Simulation summary

With DFT-r2SCAN, we obtain for Al2Fe3Cr (No. 65) a G-modulus of 77.3 GPa, a modulus of elasticity of 195 GPa, a transverse contraction ratio of 0.26, a density ρ of 6.25 g/cm^3, a bulk modulus under hydrostatic loading of 138 GPa and an elastic anisotropy (universal index) of 1.0.
Calculations on InNi2Tm2 (No. 65) with DFT-r2SCAN yield a G-modulus of 42.2 GPa, a modulus of elasticity of 109 GPa, a transverse contraction ratio of 0.30, a density ρ of 9.80 g/cm^3, a bulk modulus under hydrostatic loading of 89.4 GPa and an elastic anisotropy (universal index) of 0.87.